HSE06+D3 gives AlSCl in R3m (under uniaxial strain of +1.6% in the [112̄0] direction) a calculated min. direct gap of 5.098 eV, a median ħω of optical transitions of 9.363 eV, an E_strained − E_unstrained of 1.478 meV/atom and an axial stress under uniaxial loading (tensile positive) of 1.245 GPa.
HSE06 hybrid DFT predicts that AgAuN₂O₆ in P2 has a calculated min. direct gap of 2.883 eV.
HSE06 hybrid DFT gives chalcopyrite cadmium tin diphosphide (ε_biax = +3% in the (001) plane) a calculated min. direct gap of 0.954 eV, an E_strained − E_unstrained of 11.25 meV/atom and an average in-plane normal stress (+ tensile, − compressive) of 2.374 GPa. When unstrained CdSnP2 (chalcopyrite, I-42d) is measured, the band gap is 1.17 eV.
HSE06+D3(BJ) predicts that C₆H₁₁NS₅ in P1 has a calculated min. direct gap of 3.220 eV.
DD-r²SCANH gives Mg₂YAsO₆ in R3 a calculated min. direct gap of 7.304 eV.
TPSS predicts that NaAgO2 in Pmmm has a calculated min. direct gap of 0.992 eV.
HSE06 hybrid DFT gives BaCuBiS₃ in P2₁/m (under uniaxial strain of +0.75% in the [010] direction) a calculated min. direct gap of 1.852 eV.
HSE06 hybrid DFT predicts that GePbMg₂O₄ in Pmm2 has a calculated min. direct gap of 0.709 eV.